r2SCAN+rVV10 predicts that a surface Hf atom (bonded to 4 O and 2 F, and to O of the adsorbate; 3.4 Å below the adsorbate-free surface's top heavy atom) beside reacted MoO2Cl2 (split into ClMoO2 (on Hf and O) and Cl (on Hf)) on amorphous HfO2 with 6.7 F per nm² (coverage 0.84 per nm²) (remark: one small patch, and a learned potential made the glass; the surface is metastable, as it has a lower form; other products may be lower) has a shortest Hf–O bond of 1.99 Å, a maximum Hf–O bond length of 2.56 Å, a shortest Hf–F bond of 2.08 Å, a maximum Hf–F bond length of 2.14 Å and a Hf–O bond length to the adsorbate of 2.26 Å.